Calculated properties

Calculations on Mg5SSeTe3 (No. 160) (+0.8% uniaxial strain along [0001]) with DFT-PBEsol yield a lowest zone-center optical phonon frequency (negative if imaginary) of 25.84 cm-1, a mean electronic dielectric constant ε∞ of 5.281, a long-wavelength index of refraction (isotropic average) of 2.298 and an optical anisotropy Δn (ne − no) of -0.006. Calculations on BaRu2GeAs (No. 107) with r²SCAN+SOC yield a ΔHf of -0.66 eV/atom. With hybrid DFT (HSE06), we obtain for Y2LiSn (No. 123) a θD from elastic constants of 300.2 K. Calculations on In5AsSb4 (Cm) with PET-MAD-S 1.6+D3(BJ) (machine-learned potential) yield a lowest zone-center optical phonon frequency (negative if imaginary) of 41.26 cm-1. With DFT-PBEsol, we obtain for VRuCoSi3 (No. 160) an elastic modulus C33 of 302.8 GPa, an elastic modulus C44 of 70.02 GPa, a Hill-averaged Poisson ratio of 0.376, an isotropic aggregate VP of 6.626 km s⁻¹, a polycrystalline transverse sound velocity of 2.952 km s⁻¹ and a θD from elastic constants of 412.9 K. With DFT-PBEsol, we obtain for SrSn5 (No. 191) a ΔHf of -0.32 eV/atom. With DFT (r2SCAN), we obtain for Sr2Ca2As2S (No. 139) an atomic volume of 30.2 Å³/atom. With AM05, we obtain for ZrSiC2 (No. 8) (remark: doubtful: it includes the strain energy of another functional's geometry) a ΔHf of -0.04 eV/atom. Calculations on As2OSeS (No. 1) with r²SCAN+D3(BJ) yield a CBM effective mass of 0.27 mₑ. Calculations on La3BiSe3 (No. 12) with DFT-PBEsol yield a CBM effective mass of 0.43 mₑ. With MACE-MPA-0+D3(BJ) (machine-learned potential), we obtain for Sb2Se2Te (No. 166) (+1.5% shear strain between [11-20] and [0001]) an energy difference ΔE with respect to the unstrained lattice of 0.494 meV per atom and a shearing stress of 0.376 GPa. Calculations on Ba2SrH3O3Br3 (No. 146) (-1% uniaxial strain along [11-20]) with DFT (r2SCAN) yield a lowest zone-center optical phonon frequency (negative if imaginary) of 40.58 cm-1, a mean electronic dielectric constant ε∞ of 3.031 and a long-wavelength index of refraction (isotropic average) of 1.741.